First-principles data

With r²SCAN on r²SCAN+rVV10 geometries, we obtain for an unsupported (011) nanosheet comprising 4 cationic layers of orthorhombic Pca21-Hf0.5Zr0.5O2 (polar axis c, Hf and Zr in alternate planes, 1×2 cell, with 1 × (O²⁻ added on the positive face and O²⁻ taken off on the negative face) per 75 Å² cell, faces named by its polarization as cut) (remark: not checked against measurements; the film left that phase as it relaxed, and what it became depends on the search; the bare film is only metastable) a formation energy per surface charge pair, referenced to the bare film (negative values are favorable) of -2.708 eV.

With HSE06 on r²SCAN+rVV10 geometries, we obtain for an unsupported (011) nanosheet comprising 8 cationic layers of orthorhombic Pca21-ZrO2 (polar axis c, 1 O²⁻ added on the positive face and 1 O²⁻ removed from the negative face per 38 Å² cell) (remark: not checked against measurements; includes the effect of the field from its faces' net charge; the bare film is only metastable; it may have no barrier to the lower form; only metastable) a formation energy per surface charge pair, referenced to the bare film (negative values are favorable) of 0.215 eV.

Calculations on an unsupported (010) nanosheet comprising 6 cationic layers of orthorhombic Pca21-HfO2 (polarization along c, H2O adsorbed on both sides, 2 per side per 26 Å² surface cell) with one-shot HSE06 on r²SCAN+rVV10 orbitals and geometries (remark: the same calculation in r2SCAN+rVV10 missed its lab check; the bare film is only metastable) yield a mean H2O uptake energy per molecule, relative to the adsorbate-free film (negative if downhill) of -1.643 eV.